| compound | space group | theory | result |
|---|---|---|---|
| ZnIn<sub>2</sub>SnP<sub>4</sub> | I-4 | HSE06 | theoretical smallest valence-to-conduction band separation at the same k-point 1.46 eV; theoretical SOC-corrected band gap 1.43 eV; crystal density 4.61 g/cm3; E<sub>compound</sub> − E<sub>competing</sub> phases 4 meV atom⁻¹ |
| Ge<sub>2</sub>Se<sub>3</sub> | P-31m | optB86b-vdW | E<sub>exf</sub> 18.8 meV/Å^2 |